Simulation summary

Formula; Space group; System; Functional; Electronic DOS in a window of about ±0.2 eV centered on the Fermi energy [states/eV per atom]
NbMoN2(11-20) slab; No. 187; thickness t = 5.8 Å; PBE; 0.552
ScZr2C3; I4/mmm; (001) surface, 6.9 Å film; rev-vdW-DF2; 0.470